Compound, Space group, Theory, Density of states at the Fermi energy [per eV per atom]
intermetallic Ni3Zn2Ga, P-3m1, r²SCAN, 0.55
intermetallic V2Cr6Mn, C2/m, r²SCAN, 0.42
Sr8Pd5Pt, I-4, r²SCAN, 0.38
intermetallic Zr4MnCu, P4/mcc, r²SCAN, 1.18
Sr2CoTiO6 (strontium cobalt titanium oxide), P4/mmm, r2SCAN+U, 0.072
Mg2Ir3PtSi4, P-4m2, r²SCAN, 0.34
CsCdAmTe3 (cesium cadmium americium telluride), Cmcm, r2SCAN+rVV10, 0.43
intermetallic Ba3Sn4Bi4, Immm, r2SCAN+rVV10, 0.37
Cu3Te2S2, C2/m, r²SCAN, 0.50
Ca2Zn3Ge (calcium zinc germanide), Fmmm, r²SCAN, 0.44
La3Co2Ga2N3 (lanthanum cobalt gallium nitride), I4/mmm, r²SCAN, 0.39
CaFeB4 (calcium iron boride), Pbam, r²SCAN, 0.019